Simulation summary

Calculations on a substitutional Sc dopant in diamond cubic Si (charge 0, spin 1/2, about Cs symmetry, nucleus: Si with 4 Si at 2.32 to 2.36 Å, 2.32 Å from the atom with the most spin) with r²SCAN on HSE06 geometries (remark: sensitive to the k-mesh; rough, as it's sensitive to the k-mesh; the isotropic part lacks core polarization) yield an A_iso(²⁹Si) of 1.47 MHz and a b(²⁹Si) (A∥ = a + 2b) of -2.66 MHz.